[HSE06 + Boltzmann transport with a constant mean free path] LuCd2 (P6/mmm, No. 191), geometry optimized at the r²SCAN level (remark: the same calculation in r2SCAN missed its lab check; the lattice has imaginary phonons at 295 K in one or more functionals; the mean Hall coefficient's sign depends on the scattering that is assumed): ordinary low-field Hall coefficient RH for B ∥ a at 295 K (negative for electrons) = -1.61 ×10⁻¹⁰ m³/C, ordinary weak-field Hall coefficient at 295 K with the field along the c axis (negative for electron-like carriers) = 2.16 ×10⁻¹⁰ m³/C, directional mean of the ordinary Hall coefficient for ωcτ ≪ 1 at 295 K (RH < 0 for electrons) = -0.358 ×10⁻¹⁰ m³/C
[r2SCAN + Boltzmann transport with a constant mean free path] anti-CdI2-type dititanium oxide, geometry optimized at the r²SCAN level (remark: this method missed its lab check; a component's sign depends on the scattering that is assumed): ordinary low-field Hall coefficient RH for B ∥ a at 295 K (negative for electrons) = -3.88 ×10⁻¹⁰ m³/C, ordinary weak-field Hall coefficient at 295 K with the field along the c axis (negative for electron-like carriers) = 0.183 ×10⁻¹⁰ m³/C, directional mean of the ordinary Hall coefficient for ωcτ ≪ 1 at 295 K (RH < 0 for electrons) = -2.52 ×10⁻¹⁰ m³/C
[r2SCAN + Boltzmann transport with a constant relaxation time] face-centered cubic lanthanum, geometry optimized at the r²SCAN level (remark: this method missed its lab check on Hall coefficients for a constant mean free path; the structure isn't fully relaxed; the lattice has imaginary phonons at 295 K in one or more functionals): initial slope dρ_H/dB of the ordinary Hall resistivity at 295 K (negative if electron-like) = -0.289 ×10⁻¹⁰ m³/C
[HSE06 + Boltzmann transport with a constant mean free path] LiCaPb (P-6m2, No. 187), geometry optimized at the r²SCAN level (remark: the same calculation in r2SCAN missed its lab check): ordinary low-field Hall coefficient RH for B ∥ a at 295 K (negative for electrons) = 14.1 ×10⁻¹⁰ m³/C, ordinary weak-field Hall coefficient at 295 K with the field along the c axis (negative for electron-like carriers) = 15.9 ×10⁻¹⁰ m³/C, directional mean of the ordinary Hall coefficient for ωcτ ≪ 1 at 295 K (RH < 0 for electrons) = 14.7 ×10⁻¹⁰ m³/C
[r2SCAN + Boltzmann transport with a constant mean free path] YZn3 (Pnma, No. 62), crystal structure from r2SCAN, cell edges b, a, c in order of increasing length (remark: this method missed its lab check): ordinary low-field Hall coefficient RH for B ∥ a at 295 K (negative for electrons) = 2.19 ×10⁻¹⁰ m³/C, ordinary Hall coefficient for B ∥ b and ωcτ ≪ 1 at 295 K (RH < 0 for electrons) = 1.89 ×10⁻¹⁰ m³/C, ordinary weak-field Hall coefficient at 295 K with the field along the c axis (negative for electron-like carriers) = 5.82 ×10⁻¹⁰ m³/C, directional mean of the ordinary Hall coefficient for ωcτ ≪ 1 at 295 K (RH < 0 for electrons) = 3.30 ×10⁻¹⁰ m³/C
[r2SCAN + Boltzmann transport with a constant relaxation time] L12 Pt3In (Pm-3m), r2SCAN structure (remark: this method missed its lab check on Hall coefficients for a constant mean free path): initial slope dρ_H/dB of the ordinary Hall resistivity at 295 K (negative if electron-like) = 2.63 ×10⁻¹⁰ m³/C
[r2SCAN + Boltzmann transport with a constant mean free path] LuNi2Ge2 (I4/mmm, No. 139), geometry optimized at the r²SCAN level (remark: this method missed its lab check; the mean Hall coefficient's sign depends on the scattering that is assumed; the bands' parts of the mean Hall coefficient nearly cancel, so unequal scattering could change even its sign): ordinary low-field Hall coefficient RH for B ∥ a at 295 K (negative for electrons) = 0.501 ×10⁻¹⁰ m³/C, ordinary weak-field Hall coefficient at 295 K with the field along the c axis (negative for electron-like carriers) = -1.02 ×10⁻¹⁰ m³/C, directional mean of the ordinary Hall coefficient for ωcτ ≪ 1 at 295 K (RH < 0 for electrons) = -0.008 ×10⁻¹⁰ m³/C
[r2SCAN+SOC + Boltzmann transport with a constant mean free path] BaAu (Pnma, No. 62), r2SCAN-optimized geometry with lattice parameters b < c < a (remark: the same calculation in r2SCAN missed its lab check; the mean Hall coefficient's sign depends on the scattering that is assumed): ordinary low-field Hall coefficient RH for B ∥ a at 295 K (negative for electrons) = -2.00 ×10⁻¹⁰ m³/C, ordinary Hall coefficient for B ∥ b and ωcτ ≪ 1 at 295 K (RH < 0 for electrons) = -8.46 ×10⁻¹⁰ m³/C, ordinary weak-field Hall coefficient at 295 K with the field along the c axis (negative for electron-like carriers) = 1.67 ×10⁻¹⁰ m³/C, directional mean of the ordinary Hall coefficient for ωcτ ≪ 1 at 295 K (RH < 0 for electrons) = -2.93 ×10⁻¹⁰ m³/C
[LAK + Boltzmann transport with a constant relaxation time] tetragonal WSi2 (I4/mmm), r2SCAN structure (remark: the same calculation in r2SCAN missed its lab check on Hall coefficients for a constant mean free path): ordinary low-field Hall coefficient RH for B ∥ a at 295 K (negative for electrons) = -10.2 ×10⁻¹⁰ m³/C, ordinary weak-field Hall coefficient at 295 K with the field along the c axis (negative for electron-like carriers) = 38.0 ×10⁻¹⁰ m³/C, directional mean of the ordinary Hall coefficient for ωcτ ≪ 1 at 295 K (RH < 0 for electrons) = 5.89 ×10⁻¹⁰ m³/C
[r2SCAN+SOC + Boltzmann transport with a constant mean free path] LaPt4In (F-43m, No. 216), geometry optimized at the r²SCAN level (remark: the same calculation in r2SCAN missed its lab check; the mean Hall coefficient's sign depends on the scattering that is assumed): initial slope dρ_H/dB of the ordinary Hall resistivity at 295 K (negative if electron-like) = 1.30 ×10⁻¹⁰ m³/C
[r2SCAN + Boltzmann transport with a constant relaxation time] Ni2VAl (Fm-3m, No. 225), geometry optimized at the r²SCAN level (remark: this method missed its lab check on Hall coefficients for a constant mean free path; the lattice has imaginary phonons at 295 K in one or more functionals): initial slope dρ_H/dB of the ordinary Hall resistivity at 295 K (negative if electron-like) = 1.05 ×10⁻¹⁰ m³/C
[r2SCAN+SOC + Boltzmann transport with a constant mean free path] D019 Mg3Cd, geometry optimized at the r²SCAN level (remark: the same calculation in r2SCAN missed its lab check): ordinary low-field Hall coefficient RH for B ∥ a at 295 K (negative for electrons) = 1.86 ×10⁻¹⁰ m³/C, ordinary weak-field Hall coefficient at 295 K with the field along the c axis (negative for electron-like carriers) = 2.45 ×10⁻¹⁰ m³/C, directional mean of the ordinary Hall coefficient for ωcτ ≪ 1 at 295 K (RH < 0 for electrons) = 2.06 ×10⁻¹⁰ m³/C